the reaction Ru(C2H5)* + O* → Ru(CH3CH)* + OH* on Ru(0001) by harmonic transition-state theory on rev-vdW-DF2 (remark: this method missed its lab check on barriers) → log10 of the forward reaction rate per site in s⁻¹ at unit coverages and 200 °C -0.6, log10 of the forward reaction rate per site in s⁻¹ at unit coverages and 300 °C 1.7, log10 of the forward reaction rate per site in s⁻¹ at unit coverages and 400 °C 3.3, log10 of the reverse rate constant in s⁻¹ at 300 °C, per site at unit coverages 6.5
InGaZnO<sub>4</sub> in a low-density amorphous state at 5.53 g/cm³, O atom (bonded to 2 In and 1 Ga; 3.74 Å from the defect) at interstitial H (charge -1; as H on metal; nearest metals Ga at 1.5 Å, Ga at 2.5 Å, Ga at 2.6 Å, Zn at 3.2 Å and Ga at 3.4 Å) by LAK on r²SCAN geometries (remark: such values missed their lab check; a learned potential made the glass; usually not the lowest form at this charge; includes a lasting rearrangement of the glass) → C_Q (e²qQ/h) of ¹⁷O 4.97 MHz
bare monoclinic HfO2(-111), ordered monolayer of the thiol C6HF5S (R-SH → RS* + H*, R = pentafluorophenyl, H* on a surface anion) by optB88-vdW on rev-vdW-DF2 geometries (remark: this kind of calculation missed its lab check) → packing density with the lower energy per molecule (2.29 vs. 3.44) 2.29 molecules/nm²
H + Zr system (two neutral atoms in free space), lowest electronic state found, relative to the separate atoms by scalar-relativistic ωB97M-V (remark: not checked against measurements) → V(r = 1.2 Å) 1.805 eV, V(r = 1.3 Å) 0.087 eV, V(r = 1.4 Å) -1.053 eV, V(r = 1.5 Å) -1.786 eV
the gas-phase ligand exchange MoCl4 + AlH(CH3)2 → MoHCl3 + Al(CH3)2Cl by CCSD(T)//ωB97X-D3(BJ) (remark: not checked against measurements) → enthalpy change of the reaction at 298 K -71.9 kJ mol⁻¹
otherwise hydrogen-covered silicon (110) face, band of the antisymmetric N-H stretch of NH2 bonded to Si (one mode per cell) at the reacting site after the step NH3(g) → NH2* + H* (at two bonded surface atoms (bare Si and bare Si)), 1.3 nm² cell by rev-vdW-DF2 (remark: not checked against measurements; the product may have lower forms) → infrared intensity per cell for polarization perpendicular to the surface 0.0 km/mol
the sublimation 1/2 Al2(OtBu)6(s) → AlC12H27O3(g), molecular crystal, space group P-1, 1 formula unit per primitive cell, hypothetical packing copied from the In analogue, an ordered model of a disordered crystal by rev-vdW-DF2 (remark: this method missed its lab check on differences between like compounds; probably too high, as the crystal has no thermal expansion or disorder) → subl. entropy (298 K, 1 bar) 260 J/(mol K)
ionization of aqueous C<sub>2</sub>H<sub>4</sub>N<sub>4</sub> to C<sub>2</sub>H<sub>3</sub>N<sub>4</sub>⁻ and H⁺, ligand, in any protonation state: 3-amino-1,2,4-triazole by r²SCAN-D4/SMD//B3LYP-D4 with no outer waters and a literature proton hydration energy (remark: the same calculation in ωB97M-V/SMD missed its lab check; the method's mean absolute error on like measurements is 3.4 log units) → acid dissociation exponent at 25 °C 16.8
CH3F adsorbed on bare NiAl(110), coverage 1.08 per nm², intact by r²SCAN+rVV10 → q<sub>ads</sub> (Bader, net) -0.09 e, adsorption-induced work function change -0.86 eV
a-Ga-Zn-O (cation ratio Ga:Zn = 2:1), O atom (neighbours Ga at 1.80 Å (which has 4 O), Zn at 1.92 Å (4 O), Zn at 1.93 Å (5 O)), defect-free, quenched sample 2 by r²SCAN ΔSCF (remark: not checked against measurements; a learned potential made the glass) → oxygen 1s core-level binding energy minus its mean value in the film without defects -0.62 eV
wurtzite AlN with Zn on 2.08% of the cation sites and O on 2.08% of the anion sites, stress-free, one quasi-random Al47ZnN47O cell, single domain by hybrid DFT (HSE06) (remark: the same calculation in r2SCAN+rVV10 missed its lab check) → piezo coefficient d33 5.3 pm/V, piezo coefficient d31 -2.2 pm/V, piezo coefficient d15 -2.7 pm/V, clamped-film piezoelectric coefficient d33,f along c 4.03 pm/V
tungsten (110) (clean starting surface, added fluorine coverage 1.2 nm⁻²), recoil ejection of F from the surface, kick along the outward normal to the F atom, which has 2 F-W bonds to the surface and is outermost, 0.85 nm² cell at 0 K, one trajectory after a recoil of 5.294 eV by r²SCAN molecular dynamics (remark: the fragment may still share charge with the slab where its flight was stopped) → potential energy change at 7.59 fs 0.99 eV, potential energy change at 16.44 fs 2.38 eV, potential energy change at 25.37 fs 3.27 eV, potential energy change at 38.54 fs 3.96 eV, potential energy change at 54.14 fs 4.19 eV